Simulation summary

HfWO5 (Pm), ε_biaxial = +2%, strain plane (100) in the ordered-cell basis | DFT (PBE) | cell parameter a: 3.890 Å | lattice parameter b: 3.902 Å | unit-cell edge length c: 6.793 Å
SnSi2GeO8 (P1) | r2SCAN meta-GGA | cell parameter a: 5.005 Å | lattice parameter b: 5.021 Å | unit-cell edge length c: 7.236 Å